Simulation summary

Task: estimate the HSE12 result for the (10-10) surface of Po [R-3m] (12.4 Å film) (remark: doubtful: it includes the strain energy of another functional's geometry).
Answer: surface formation energy 0.18 J/m2

Task: estimate the r2SCAN meta-GGA result for Pt2ZnGe2(10-10) [P-3m1] (slab thickness = 11.2 Å).
Answer: surface formation energy 1.13 J/m2

Task: estimate the DFT (PBEsol) result for ordered PbSe0.5Te0.5(100) [I41/amd] (slab thickness = 12.6 Å).
Answer: surface formation energy 0.16 J/m2

Task: estimate the PET-OMAD-S (machine-learned potential) result for Cu5Al(10-10) [P-62m] (slab thickness = 15.3 Å).
Answer: surface formation energy 1.86 J/m2

Q: What does HSE06 hybrid DFT give for YScAgCu(110) [F-43m] (slab thickness = 7.2 Å) (remark: doubtful: it includes the strain energy of another functional's geometry)?
A: The surface formation energy is 1.18 J/m2.

Task: estimate the HSE06 hybrid DFT result for Mg2In7(10-10) [P-31m] (slab thickness = 10.3 Å) (remark: doubtful: it includes the strain energy of another functional's geometry).
Answer: surface formation energy 0.53 J/m2

Q: What does PET-OMAD-S (machine-learned potential) give for Sr2Ag2PBi(11-20) [P3m1] (slab thickness = 9.3 Å)?
A: The surface formation energy is 0.56 J/m2.

Task: estimate the HSE12s result for Sc5S2(001) [C2/c] (slab thickness = 15.5 Å) (remark: doubtful: it includes the strain energy of another functional's geometry).
Answer: surface formation energy 1.30 J/m2

Q: What does PET-OMat-S (machine-learned potential) give for the (010) surface of Y6CSe5 [C2/m] (17.8 Å film)?
A: The surface formation energy is 0.64 J/m2.

Q: What does HSE06 hybrid DFT give for the (101) surface of Ta2Ge [I4/mcm] (8.0 Å film) (remark: doubtful: it includes the strain energy of another functional's geometry)?
A: The surface formation energy is 2.30 J/m2.

Q: What does HSE06 hybrid DFT give for the (100) surface of Ti2Ta5 [I4/mmm] (6.5 Å film) (remark: doubtful: it includes the strain energy of another functional's geometry)?
A: The surface formation energy is 2.40 J/m2.

Task: estimate the DFT-LDA result for K2NaNbSe4(100) [I-42m] (slab thickness = 12.0 Å) (remark: doubtful: it includes the strain energy of another functional's geometry).
Answer: surface formation energy 0.26 J/m2

Q: What does DFT (PBEsol) give for the (010) surface of LaAuS2 [C2/m] (4.6 Å film)?
A: The surface formation energy is 0.45 J/m2.

Task: estimate the SOGGA result for Ga2AlNP2(100) [I-4m2] (slab thickness = 3.6 Å) (remark: doubtful: it includes the strain energy of another functional's geometry).
Answer: surface formation energy 0.71 J/m2

Q: What does r2SCAN+SOC give for Sc5SnBi4(110) [I4/m] (slab thickness = 6.6 Å) (remark: doubtful: it includes the strain energy of another functional's geometry)?
A: The surface formation energy is 0.81 J/m2.

Q: What does HSE06 hybrid DFT give for the (0001) surface of Fe2Co2Ge [R-3m] (4.1 Å film) (remark: doubtful: it includes the strain energy of another functional's geometry)?
A: The surface formation energy is 2.39 J/m2.

Task: estimate the r2SCAN meta-GGA result for Au8CuIn2(001) [Immm] (slab thickness = 17.7 Å).
Answer: surface formation energy 0.85 J/m2

Task: estimate the WC result for the (11-20) surface of CaYCu2Ge2 [P-3m1] (4.2 Å film) (remark: doubtful: it includes the strain energy of another functional's geometry).
Answer: surface formation energy 1.41 J/m2

Q: What does SevenNet-0 (machine-learned potential) give for the (11-20) surface of Rh2Co3Ni [P3m1] (3.9 Å film)?
A: The surface formation energy is 2.21 J/m2.

Q: What does HSE06 hybrid DFT give for MnCo4Ni4(100) [I4/mmm] (slab thickness = 11.1 Å) (remark: doubtful: it includes the strain energy of another functional's geometry)?
A: The surface formation energy is 2.02 J/m2.

Q: What does HSE06 hybrid DFT give for the (110) surface of YScPt2 [Fm-3m] (9.5 Å film) (remark: doubtful: it includes the strain energy of another functional's geometry)?
A: The surface formation energy is 1.04 J/m2.

Task: estimate the SevenNet-0 (machine-learned potential) result for the (100) surface of Fe5B2 [Cmmm] (5.8 Å film).
Answer: surface formation energy 2.37 J/m2

Task: estimate the r2SCAN meta-GGA result for the (110) surface of orthorhombic NiGe [Pnma] (4.3 Å film) (remark: doubtful: it includes the strain energy of another functional's geometry).
Answer: surface formation energy 1.49 J/m2

Q: What does r2SCAN meta-GGA give for W3Al8(100) [C2/m] (slab thickness = 13.4 Å)?
A: The surface formation energy is 2.52 J/m2.